Computed values

Q: What does r2SCAN+SOC give for a (112̄0) slab of trigonal SrY₂S₃ (P3̄m1) (film 7.9 angstroms in thickness)?
A: The calculated band gap is 0.00 eV.

Task: estimate the PBEsol+DMFT result for Cu2FeAlO4 (P-3m1).
Answer: calculated band gap 2.48 eV